Simulation summary

When Ni substituting for Co in Co8PdS8 (I4/mmm) (1 in 16) is calculated with DFT-r2SCAN, the near-Fermi-level density of states (DOS, window half-width ≈ 0.4 eV) is 0.506 states/eV per atom.
We ran r2SCAN+SOC on substitutional Pb on the Sb site (Pb_Sb) in Ba6PtSb2 (P31m) (site fraction 1/6) and found that its near-Fermi-level density of states (DOS, window half-width ≈ 0.4 eV) is 0.828 states/eV per atom.
We ran DFT-HSE06 on substitutional Sb on the Sn site (Sb_Sn) in Ba3Pt4Sn4 (I-43m) (with 25% antimony) and found that its near-Fermi-level density of states (DOS, window half-width ≈ 0.4 eV) is 0.437 states/eV per atom.
When Hf5Si4 (P41212) is calculated with HISS, the near-Fermi-level density of states (DOS, window half-width ≈ 0.4 eV) is 0.394 states/eV per atom.
When a neutral Sc vacancy defect (Vac_Sc) (site 1 of 5) in MgSc14Hf (P4/mmm) (32 atoms per supercell) is calculated with r2SCAN+SOC, the near-Fermi-level density of states (DOS, window half-width ≈ 0.4 eV) is 1.629 states/eV per atom.
We ran DFT (LDA) on TaNbN (Cm) and found that its near-Fermi-level density of states (DOS, window half-width ≈ 0.4 eV) is 0.409 states/eV per atom.
When a sheet of HfVS2Se2 is calculated with DFT-r2SCAN, the near-Fermi-level density of states (DOS, window half-width ≈ 0.4 eV) is 0.372 states/eV per atom, the degree of spin polarisation around EF is 78.11 % and the highest spin magnetic moment among all atomic sites is 1.350 μB.
We ran r2SCAN+SOC on Ag substituting for Pt in Mg4Pt2PdAu (R-3m) (1 in 8) and found that its near-Fermi-level density of states (DOS, window half-width ≈ 0.4 eV) is 0.319 states/eV per atom.
When Sr3GaO (Pm-3m) is calculated with r2SCAN+D4, the near-Fermi-level density of states (DOS, window half-width ≈ 0.4 eV) is 0.665 states/eV per atom.
We ran DFT-HSE06 on Ni substituting for Cu (4-fold site) in SrCu7O12 (Im-3) (1 in 14) and found that its near-Fermi-level density of states (DOS, window half-width ≈ 0.4 eV) is 0.213 states/eV per atom, its degree of spin polarisation around EF is 3.54 %, its M_tot per cell is 0.438 μB and its highest spin magnetic moment among all atomic sites is 1.033 μB.
When a neutral Se-on-Cu antisite in Ba4Cu3O6Se (Im-3m) (28-atom cell) is calculated with HISS+SOC, the near-Fermi-level density of states (DOS, window half-width ≈ 0.4 eV) is 0.107 states/eV per atom.
We ran DFT-r2SCAN on Cr substituting for Ru in RuAl6 (Cmcm) (1 in 4) and found that its near-Fermi-level density of states (DOS, window half-width ≈ 0.4 eV) is 0.262 states/eV per atom.